{"compound": "RuCo₂Ni₃Al₆", "space_group": "Pmm2, No. 25", "method": "r2SCAN", "density of states within about 0.4 eV of the Fermi energy [states/eV per atom]": 0.329, "spin polarisation near the Fermi level [%]": 13.81, "Hill-averaged shear modulus G_H [GPa]": 108.2, "VRH Young's modulus [GPa]": 271.2, "max. atomic spin moment m_s [μB]": 0.946, "Voigt-Reuss-Hill Poisson ratio ν_VRH": 0.253}
{"compound": "hexagonal Sb₂Te", "space_group": "P3̄m1, No. 164", "system": "Sc-for-Sb substitution (site 1 of 3), 1 out of 24", "method": "optB88-vdW", "remark": "doubtful", "density of states within about 0.4 eV of the Fermi energy [states/eV per atom]": 0.261}
{"compound": "Y3Ni8Ga", "space_group": "Cm", "system": "neutral Ga-on-Y antisite (next to 1 Ga, 12 Ni and 3 Y), 36-atom cell", "method": "HSE06", "density of states within about 0.4 eV of the Fermi energy [states/eV per atom]": 0.513}
{"compound": "Pd₃In₇", "space_group": "Im3̄m, No. 229", "system": "Sn-for-In substitution (4-fold site), 1 out of 28", "method": "r2SCAN", "density of states within about 0.4 eV of the Fermi energy [states/eV per atom]": 0.215}
{"compound": "Ca2Rh4InSb3", "space_group": "C222", "system": "Bi substituting for Sb (4-fold site), 1 in 9", "method": "HSE12s", "density of states within about 0.4 eV of the Fermi energy [states/eV per atom]": 0.454}
{"compound": "L12 Pt₃Ag", "space_group": "Pm3̄m, No. 221", "system": "Zr-for-Ag substitution, 1 out of 8", "method": "r2SCAN", "density of states within about 0.4 eV of the Fermi energy [states/eV per atom]": 0.793}
{"compound": "YCuSi", "space_group": "Pmmm, No. 47", "system": "Ge-for-Si substitution, 1 out of 8", "method": "HSE06", "density of states within about 0.4 eV of the Fermi energy [states/eV per atom]": 0.354}
{"compound": "Sc₃RuGa₂Al₃", "space_group": "P31m, No. 157", "system": "Sn-for-Ga substitution, 1 out of 6", "method": "LDA", "density of states within about 0.4 eV of the Fermi energy [states/eV per atom]": 0.522}
{"compound": "LaIrCoSi₂", "space_group": "I4̄m2, No. 119", "system": "neutral Si vacancy, supercell size: 25 atoms", "method": "r2SCAN-L", "density of states within about 0.4 eV of the Fermi energy [states/eV per atom]": 0.573}
{"compound": "RuNi3Si8", "space_group": "Fmmm", "system": "neutral Si vacancy (site 1 of 2), 24-atom cell", "method": "MS-PBEl", "density of states within about 0.4 eV of the Fermi energy [states/eV per atom]": 0.293}
{"compound": "TiO", "space_group": "P6̄2m, No. 189", "method": "PBEsol", "remark": "doubtful: the average over energy may be far from the value at the Fermi level itself, and can even change the other way", "density of states within about 0.4 eV of the Fermi energy [states/eV per atom]": 0.248}
{"compound": "AgAuCu4Ga2Te8", "space_group": "Imm2", "method": "r2SCAN+SOC", "density of states within about 0.4 eV of the Fermi energy [states/eV per atom]": 0.446}
{"compound": "ZrTaW₄", "space_group": "P6₃mc, No. 186", "method": "PBEsol", "density of states within about 0.4 eV of the Fermi energy [states/eV per atom]": 0.629, "TaW₂–ZrW₂ mixing energy (P63/mmc endmembers as reference) [meV atom⁻¹]": -5.988}
{"compound": "MgAu₈Ga₂", "space_group": "P1̄, No. 2", "system": "neutral Au vacancy (site 1 of 4), supercell size: 33 atoms", "method": "PBEsol", "density of states within about 0.4 eV of the Fermi energy [states/eV per atom]": 0.262}
{"compound": "RuP", "space_group": "C2/m, No. 12", "method": "HSE06", "density of states within about 0.4 eV of the Fermi energy [states/eV per atom]": 0.281}
{"compound": "Hf4SSeTe6", "space_group": "Pm", "system": "In substituting for Hf (site 2 of 4), 25% In", "method": "rVV10", "density of states within about 0.4 eV of the Fermi energy [states/eV per atom]": 0.315}
{"compound": "HfZrV₂Se₈", "space_group": "C2/m, No. 12", "method": "r2SCAN", "density of states within about 0.4 eV of the Fermi energy [states/eV per atom]": 0.421, "max. atomic spin moment m_s [μB]": 1.458}
{"compound": "MgNi₂In₄", "space_group": "R3̄m, No. 166", "system": "Zn-for-Ni substitution, 1 out of 8", "method": "GAM", "density of states within about 0.4 eV of the Fermi energy [states/eV per atom]": 0.507}
{"compound": "Mg₂Pt₅Sb", "space_group": "Pbam, No. 55", "system": "Sn-for-Sb substitution, 1 out of 4", "method": "r2SCAN", "density of states within about 0.4 eV of the Fermi energy [states/eV per atom]": 0.312}
{"compound": "SrRhGeSi₂", "space_group": "I4mm, No. 107", "system": "Ga-for-Si substitution, 1 out of 10", "method": "r2SCAN", "density of states within about 0.4 eV of the Fermi energy [states/eV per atom]": 0.373}
{"compound": "ordered Ta₀.₇₅Nb₀.₂₅W", "space_group": "Pmmm, No. 47", "method": "HISS", "density of states within about 0.4 eV of the Fermi energy [states/eV per atom]": 0.641}
{"compound": "ordered Hf₀.₅Zr₀.₅C", "space_group": "P3m1, No. 156", "system": "Ti-for-Zr substitution (site 2 of 3), 1 out of 9", "method": "PBEsol", "density of states within about 0.4 eV of the Fermi energy [states/eV per atom]": 0.154}
{"compound": "Ga2Al2N3P", "space_group": "R3m", "system": "neutral N vacancy (site 3 of 3), 32-atom cell", "method": "PBEsol", "density of states within about 0.4 eV of the Fermi energy [states/eV per atom]": 0.170}
{"compound": "Nb3V8Al", "space_group": "P3m1", "method": "PBEsol", "density of states within about 0.4 eV of the Fermi energy [states/eV per atom]": 1.123}
{"compound": "MnPd6Bi", "space_group": "P4/mmm", "method": "HSE06", "density of states within about 0.4 eV of the Fermi energy [states/eV per atom]": 0.418, "spin polarisation near the Fermi level [%]": -8.56, "max. atomic spin moment m_s [μB]": 4.498}
{"compound": "TiNbCo4", "space_group": "C2/m", "method": "r2SCAN", "density of states within about 0.4 eV of the Fermi energy [states/eV per atom]": 1.316}
{"compound": "Ca₃PdIn₃Ge₂", "space_group": "P31m, No. 157", "system": "Si-for-Ge substitution, 1 out of 6", "method": "HSE06", "remark": "doubtful: the k-mesh, or the interpolation on it, may be too coarse", "density of states within about 0.4 eV of the Fermi energy [states/eV per atom]": 0.256}
{"compound": "ScRuRh₂B", "space_group": "P4/mmm, No. 123", "system": "neutral Ru vacancy, supercell size: 30 atoms", "method": "PBEsol", "density of states within about 0.4 eV of the Fermi energy [states/eV per atom]": 0.689}
{"compound": "Ti₂CoCu₃Al₂", "space_group": "Pm, No. 6", "method": "r2SCAN+rVV10+SOC", "density of states within about 0.4 eV of the Fermi energy [states/eV per atom]": 0.642}
{"compound": "IrSn₂", "space_group": "Fm3̄m, No. 225", "method": "LDA", "density of states within about 0.4 eV of the Fermi energy [states/eV per atom]": 0.435}
{"compound": "PdAu₄In₂", "space_group": "Cmmm, No. 65", "method": "r2SCAN", "density of states within about 0.4 eV of the Fermi energy [states/eV per atom]": 0.355}
{"compound": "Ca₂HfZrSb₄", "space_group": "P2/m, No. 10", "method": "r2SCAN", "density of states within about 0.4 eV of the Fermi energy [states/eV per atom]": 0.208}